{"formula": "splitting of adsorbed SiI2 into adsorbed SiI and one iodine adatom on Si-terminated TaSi2(10-12) with silicon predeposited at an areal density of 15.7 atoms/nm²", "case": "slab area 1.53 × 10⁻¹⁴ cm² per cell", "xc": "rev-vdW-DF2", "remark": "the barrier may be too high, as the path starts above the reactants' lowest state; counts from the reactant's rearranged layer; the top may be too high, as its layer is in a higher form than the reactant's; the layer is metastable", "d(I–Si) at the transition state for the bond being cleaved [Å]": 3.15, "absolute value of the transition-state imaginary frequency, frozen slab [cm⁻¹]": 61, "net QTAIM charge on the adsorbate in the transition state [e]": -0.40, "ΔE_ZPE‡ for the forward reaction [eV]": -0.02}